Ag2CO3 in P21/m (+0.75% uniaxial strain along [100]) was studied in BEEF-vdW (remark: doubtful), where its orientationally averaged effective hole mass (harmonic average) equals 1.270 m₀.